Simulation summary

* TaV5W6, (001) surface slab, ≈13-Å-thick layer, film plane {110} in the underlying cubic frame, outermost V exchanged for Hf: DFT (r2SCAN) calculated band-gap energy 0.00 eV